DFT results

* substrate-free HfO2 film with a thickness of 6 cation layers, cut parallel to the (001) plane of the polar Pca21 crystal, polar axis along c, 1×2 supercell (52 Å²) with 2 OH⁻ adsorbed on the positive surface and 2 H⁺ on the negative surface, 2 Dy substituting for Hf and 1 oxygen vacancy, dopants in the outermost cation layer of the positive polar surface: r2SCAN on r2SCAN+rVV10 geometries (remark: the same calculation in r2SCAN+rVV10 missed its lab check; includes a lasting rearrangement of the host; the doped film is only metastable with the dopants in the middle) segregation energy from the film's middle (negative if favorable) -0.153 eV per Dy